Within r²SCAN, half-Heusler titanium nickel tin (remark: signs depend on the cell's orientation) is found to have a piezoelectric matrix element d$_{14}$ (strain-charge form) of -10.4 pC/N.
Al$_{5}$P$_{3}$S$_{3}$ (space group Pmm2, no. 25) was studied in r²SCAN (remark: signs depend on the cell's orientation), where its piezoelectric matrix element d$_{15}$ (strain-charge form) equals -1.8 pC/N, its piezoelectric matrix element d$_{24}$ (strain-charge form) equals -7.0 pC/N, its piezoelectric matrix element d$_{31}$ (strain-charge form) equals 0.1 pC/N, its piezoelectric matrix element d$_{32}$ (strain-charge form) equals -0.8 pC/N and its piezoelectric matrix element d$_{33}$ (strain-charge form) equals 0.5 pC/N.
Within r2SCAN+rVV10 and r2SCAN, ordered MgTe$_{0.75}$S$_{0.25}$ (space group Pmm2, no. 25) (remark: signs depend on the cell's orientation) is found to have a piezoelectric matrix element d$_{15}$ (strain-charge form) of 8.6 pC/N, a piezoelectric matrix element d$_{24}$ (strain-charge form) of -8.9 pC/N, a piezoelectric matrix element d$_{31}$ (strain-charge form) of 4.4 pC/N, a piezoelectric matrix element d$_{32}$ (strain-charge form) of -4.0 pC/N and a piezoelectric matrix element d$_{33}$ (strain-charge form) of -0.5 pC/N.
Al$_{5}$O$_{3}$N$_{3}$ (space group Pmm2, no. 25) was studied in r²SCAN (remark: signs depend on the cell's orientation), where its piezoelectric matrix element d$_{15}$ (strain-charge form) equals 2.1 pC/N, its piezoelectric matrix element d$_{24}$ (strain-charge form) equals -10.8 pC/N, its piezoelectric matrix element d$_{31}$ (strain-charge form) equals 1.7 pC/N, its piezoelectric matrix element d$_{32}$ (strain-charge form) equals -2.0 pC/N and its piezoelectric matrix element d$_{33}$ (strain-charge form) equals -0.7 pC/N.
Within r²SCAN, TaRhGe (space group F-43m) (remark: signs depend on the cell's orientation) is found to have a piezoelectric matrix element d$_{14}$ (strain-charge form) of 0.3 pC/N.
Nb$_{12}$MoO$_{33}$ (space group P1, no. 1) was studied in r²SCAN (remark: signs depend on the cell's orientation), where its piezoelectric matrix element d$_{21}$ (strain-charge form) equals 0.0 pC/N, its piezoelectric matrix element d$_{22}$ (strain-charge form) equals 0.0 pC/N, its piezoelectric matrix element d$_{23}$ (strain-charge form) equals 0.0 pC/N, its piezoelectric matrix element d$_{24}$ (strain-charge form) equals 0.1 pC/N, its piezoelectric matrix element d$_{25}$ (strain-charge form) equals -0.8 pC/N and its piezoelectric matrix element d$_{26}$ (strain-charge form) equals -0.5 pC/N.
Within r2SCAN+U and HSE06, CaLaFeTiO$_{6}$ (space group Pc, no. 7) (remark: signs depend on the cell's orientation) is found to have a piezoelectric matrix element d$_{11}$ (strain-charge form) of 3.0 pC/N, a piezoelectric matrix element d$_{12}$ (strain-charge form) of -2.9 pC/N, a piezoelectric matrix element d$_{13}$ (strain-charge form) of -0.7 pC/N, a piezoelectric matrix element d$_{15}$ (strain-charge form) of -0.9 pC/N, a piezoelectric matrix element d$_{24}$ (strain-charge form) of 0.4 pC/N and a piezoelectric matrix element d$_{26}$ (strain-charge form) of 0.4 pC/N.
Within r²SCAN, cubic cesium perchlorate (space group F-43m, no. 216) (remark: signs depend on the cell's orientation) is found to have a piezoelectric matrix element d$_{14}$ (strain-charge form) of 6.9 pC/N.
Dy3CuSnS7 (space group P63) was studied in r²SCAN (remark: signs depend on the cell's orientation), where its piezoelectric matrix element d$_{14}$ (strain-charge form) equals 2.5 pC/N, its piezoelectric matrix element d$_{15}$ (strain-charge form) equals 5.6 pC/N, its piezoelectric matrix element d$_{31}$ (strain-charge form) equals 5.9 pC/N and its piezoelectric matrix element d$_{33}$ (strain-charge form) equals -17.6 pC/N.
Within r2SCAN+rVV10 and r2SCAN, SrZnSnSe$_{4}$ (space group Ama2, no. 40) (remark: signs depend on the cell's orientation) is found to have a piezoelectric matrix element d$_{15}$ (strain-charge form) of 3.6 pC/N, a piezoelectric matrix element d$_{24}$ (strain-charge form) of -5.1 pC/N, a piezoelectric matrix element d$_{31}$ (strain-charge form) of 0.2 pC/N, a piezoelectric matrix element d$_{32}$ (strain-charge form) of -1.8 pC/N and a piezoelectric matrix element d$_{33}$ (strain-charge form) of 0.1 pC/N.
Within r2SCAN+U and PBEsol+U, Ba$_{3}$TiMo$_{2}$O$_{9}$ (space group C2, no. 5) (remark: signs depend on the cell's orientation) is found to have a piezoelectric matrix element d$_{14}$ (strain-charge form) of 3.5 pC/N, a piezoelectric matrix element d$_{16}$ (strain-charge form) of -4.1 pC/N, a piezoelectric matrix element d$_{21}$ (strain-charge form) of -0.6 pC/N, a piezoelectric matrix element d$_{22}$ (strain-charge form) of -3.2 pC/N, a piezoelectric matrix element d$_{23}$ (strain-charge form) of -0.7 pC/N and a piezoelectric matrix element d$_{25}$ (strain-charge form) of 2.8 pC/N.
MgFeCrO4 (space group P4122) was studied in r2SCAN+U and HSE06 (remark: signs depend on the cell's orientation), where its piezoelectric matrix element d$_{14}$ (strain-charge form) equals -0.3 pC/N.
Ca$_{4}$P$_{6}$N$_{12}$S (space group I-43m, no. 217) was studied in r²SCAN (remark: signs depend on the cell's orientation), where its piezoelectric matrix element d$_{14}$ (strain-charge form) equals 16.1 pC/N.
half-Heusler TaFeSb was studied in r²SCAN (remark: signs depend on the cell's orientation), where its piezoelectric matrix element d$_{14}$ (strain-charge form) equals -18.9 pC/N.
La2Mo2O9 (space group P1) was studied in r²SCAN (remark: signs depend on the cell's orientation), where its piezoelectric matrix element d$_{11}$ (strain-charge form) equals -4.2 pC/N, its piezoelectric matrix element d$_{12}$ (strain-charge form) equals -2.4 pC/N, its piezoelectric matrix element d$_{13}$ (strain-charge form) equals 0.5 pC/N, its piezoelectric matrix element d$_{14}$ (strain-charge form) equals -3.4 pC/N, its piezoelectric matrix element d$_{15}$ (strain-charge form) equals -14.1 pC/N and its piezoelectric matrix element d$_{16}$ (strain-charge form) equals -7.0 pC/N.
Within r2SCAN+rVV10 and r2SCAN, Ba$_{5}$Ga$_{4}$Se$_{10}$ (space group Fmm2, no. 42) (remark: signs depend on the cell's orientation) is found to have a piezoelectric matrix element d$_{15}$ (strain-charge form) of -3.1 pC/N, a piezoelectric matrix element d$_{24}$ (strain-charge form) of 8.6 pC/N, a piezoelectric matrix element d$_{31}$ (strain-charge form) of -2.9 pC/N, a piezoelectric matrix element d$_{32}$ (strain-charge form) of -1.3 pC/N and a piezoelectric matrix element d$_{33}$ (strain-charge form) of 13.2 pC/N.